First-principles data

At the r²SCAN level, a sheet of lead telluride shows an ionization potential (IP) of 4.55 eV.